Crystal, System, Functional, Remark, Result
CH4 adsorbed on the Rh(111) surface, -, rev-vdW-DF2, -, zero-point energy change on adsorption 0.01 eV; net Bader charge on the adsorbate -0.01 e; work function change on adsorption (one adsorbate per 1.01 nm²) -0.16 eV; highest harmonic wavenumber of the adsorbate 3055 cm-1
SiCl3N(CH3)2 adspecies on the Si termination of NiSi2(111), -, rev-vdW-DF2, -, zero-point energy change on adsorption 0.02 eV; net Bader charge on the adsorbate -0.01 e; work function change on adsorption (one adsorbate per 1.15 nm²) -0.22 eV; highest harmonic wavenumber of the adsorbate 3027 cm-1
N2 adsorbed on Al/Sc-terminated Al3Sc(111), -, rev-vdW-DF2, -, zero-point energy change on adsorption 0.06 eV; net Bader charge on the adsorbate -3.18 e; work function change on adsorption (one adsorbate per 1.16 nm²) -0.11 eV; highest harmonic wavenumber of the adsorbate 875 cm-1
HCl adsorbed on the Ru(0001) surface, -, rev-vdW-DF2, "some starts fell apart, so it may be short-lived", zero-point energy change on adsorption 0.03 eV; net Bader charge on the adsorbate 0.03 e; work function change on adsorption (one adsorbate per 1.02 nm²) -0.45 eV; highest harmonic wavenumber of the adsorbate 2611 cm-1
CH3CCC(CH3)O adsorbed on the Mo(110) surface, -, rev-vdW-DF2, -, zero-point energy change on adsorption 0 eV; net Bader charge on the adsorbate -1.67 e; work function change on adsorption (one adsorbate per 1.12 nm²) -0.64 eV; highest harmonic wavenumber of the adsorbate 3025 cm-1
W(CO)6 adsorbed on the W(110) surface, -, rev-vdW-DF2, -, zero-point energy change on adsorption 0.02 eV; net Bader charge on the adsorbate -0.12 e; work function change on adsorption (one adsorbate per 1.78 nm²) -0.42 eV; highest harmonic wavenumber of the adsorbate 2093 cm-1
CH3CH2CH2CH3 on Si-terminated hexagonal MoSi2(10-11), -, rev-vdW-DF2, -, zero-point energy change on adsorption 0 eV; net Bader charge on the adsorbate -0.04 e; work function change on adsorption (one adsorbate per 1.07 nm²) -0.14 eV; highest harmonic wavenumber of the adsorbate 2999 cm-1
CH4 adspecies on the Al termination of Al3Ti(110), -, rev-vdW-DF2, -, zero-point energy change on adsorption 0.02 eV; net Bader charge on the adsorbate -0.03 e; work function change on adsorption (one adsorbate per 1.4 nm²) -0.03 eV; highest harmonic wavenumber of the adsorbate 3053 cm-1
AlBr3 adspecies on the Al termination of Al3Ta(110), -, rev-vdW-DF2, -, zero-point energy change on adsorption 0.01 eV; net Bader charge on the adsorbate -1.01 e; work function change on adsorption (one adsorbate per 1.4 nm²) 0.39 eV; highest harmonic wavenumber of the adsorbate 318 cm-1
adsorbed C2H6 on the Ru/Si-terminated (110) surface of CsCl-type RuSi, -, rev-vdW-DF2, -, zero-point energy change on adsorption 0 eV; net Bader charge on the adsorbate -0.03 e; work function change on adsorption (one adsorbate per 0.97 nm²) -0.27 eV; highest harmonic wavenumber of the adsorbate 3010 cm-1
Si/Ti-terminated Ti5Si3(0001) with adsorbed SiH3I, -, rev-vdW-DF2, the program warned about an electronic state; an adsorbate has partly split, zero-point energy change on adsorption 0 eV; net Bader charge on the adsorbate -1.09 e; work function change on adsorption (one adsorbate per 1.44 nm²) 0.25 eV; highest harmonic wavenumber of the adsorbate 2156 cm-1
cyclo[CH2CH2CH2CH2CHCH] adsorbed on Ir(211), -, rev-vdW-DF2, -, zero-point energy change on adsorption -0.03 eV; net Bader charge on the adsorbate -0.04 e; work function change on adsorption (one adsorbate per 1.09 nm²) -0.82 eV; highest harmonic wavenumber of the adsorbate 3010 cm-1
Al(C2H5)2Cl on Al-terminated θ-CuAl2(001), -, rev-vdW-DF2, -, zero-point energy change on adsorption 0 eV; net Bader charge on the adsorbate -0.47 e; work function change on adsorption (one adsorbate per 1.46 nm²) 0.05 eV; highest harmonic wavenumber of the adsorbate 2988 cm-1
Co(acac)3 adsorbed on Co/Si-terminated CoSi(100), acac: acetylacetonate, rev-vdW-DF2, -, zero-point energy change on adsorption -0.06 eV; net Bader charge on the adsorbate -0.84 e; work function change on adsorption (one adsorbate per 1.56 nm²) -1.35 eV; highest harmonic wavenumber of the adsorbate 3120 cm-1
Al/Ni-terminated NiAl(110) with adsorbed Al(CH3)2Cl, -, rev-vdW-DF2, -, zero-point energy change on adsorption 0.01 eV; net Bader charge on the adsorbate -0.17 e; work function change on adsorption (one adsorbate per 0.94 nm²) 0.13 eV; highest harmonic wavenumber of the adsorbate 2993 cm-1
iPr-dad adsorbed on Ni(111), "iPr-dad: 1,4-diisopropyl-1,4-diazabutadiene", rev-vdW-DF2, -, zero-point energy change on adsorption 0 eV; net Bader charge on the adsorbate -0.63 e; work function change on adsorption (one adsorbate per 1.32 nm²) -1.12 eV; highest harmonic wavenumber of the adsorbate 3013 cm-1
N/Ti-terminated TiN(100) with adsorbed CH3Br, -, rev-vdW-DF2, -, zero-point energy change on adsorption 0.02 eV; net Bader charge on the adsorbate -0.03 e; work function change on adsorption (one adsorbate per 1.07 nm²) -0.31 eV; highest harmonic wavenumber of the adsorbate 3095 cm-1
Al/Rh-terminated RhAl(110) with adsorbed CH3C(CH2)OH, -, rev-vdW-DF2, -, zero-point energy change on adsorption 0.02 eV; net Bader charge on the adsorbate -0.31 e; work function change on adsorption (one adsorbate per 1.01 nm²) -0.82 eV; highest harmonic wavenumber of the adsorbate 3394 cm-1
MoCl4 adspecies on the Si termination of Mo5Si3(110), -, rev-vdW-DF2, "a bond is so stretched that an adsorbate may be little more than its pieces; some starts fell apart, so it may be short-lived", zero-point energy change on adsorption 0.04 eV; net Bader charge on the adsorbate -1.34 e; work function change on adsorption (one adsorbate per 1.01 nm²) 0.52 eV; highest harmonic wavenumber of the adsorbate 344 cm-1
NiF2 adsorbed on Ni-terminated δ-Ni2Si(100) (axes b < a < c), -, rev-vdW-DF2, "a pose with a barely broken bond is lower; some starts fell apart, so it may be short-lived", zero-point energy change on adsorption 0.02 eV; net Bader charge on the adsorbate -0.95 e; work function change on adsorption (one adsorbate per 1.05 nm²) 0.69 eV; highest harmonic wavenumber of the adsorbate 401 cm-1
CH3CH2CH3 adsorbed on the Cu(111) surface, -, rev-vdW-DF2, -, zero-point energy change on adsorption -0.01 eV; net Bader charge on the adsorbate -0.04 e; work function change on adsorption (one adsorbate per 0.9 nm²) -0.29 eV; highest harmonic wavenumber of the adsorbate 2996 cm-1
SiH3N(C(CH3)(NCH3))(CH3) on Ni/Si-terminated NiSi(111), -, rev-vdW-DF2, "some starts fell apart, so it may be short-lived", zero-point energy change on adsorption 0.04 eV; net Bader charge on the adsorbate -1.39 e; work function change on adsorption (one adsorbate per 1.16 nm²) -1.04 eV; highest harmonic wavenumber of the adsorbate 3025 cm-1
Al/Ir-terminated IrAl(110) with adsorbed AlI, -, rev-vdW-DF2, -, zero-point energy change on adsorption 0.05 eV; net Bader charge on the adsorbate 1.10 e; work function change on adsorption (one adsorbate per 1.02 nm²) 0.08 eV; highest harmonic wavenumber of the adsorbate 462 cm-1
W(CH3)6 on Si-terminated tetragonal WSi2(112), -, rev-vdW-DF2, -, zero-point energy change on adsorption 0 eV; net Bader charge on the adsorbate -0.08 e; work function change on adsorption (one adsorbate per 1.24 nm²) 0.03 eV; highest harmonic wavenumber of the adsorbate 3048 cm-1